compound, symmetry, method, net spin moment [μB per atom]
Pt6ScTa, "P4/mmm, #123", r2SCAN, 0.00